First-principles data

- W3RuN4 (space group P3m1): DFT-PBEsol formation energy -0.08 eV/atom
- Ti6Rh2Mn3Co (space group I4mm): DFT-PBEsol formation energy -0.55 eV/atom